DFT results

Sc4SeS4 (I4/m), wavelength: 633, thickness: 10 by r2SCAN => redness a* -10, yellowness b* -13, chroma C* 16, share of sunlight that a flat surface absorbs 60 %, transmittance of daylight through a film 10 nm thick 82 %, width of the hyperbolic range of photon energy 0.00 eV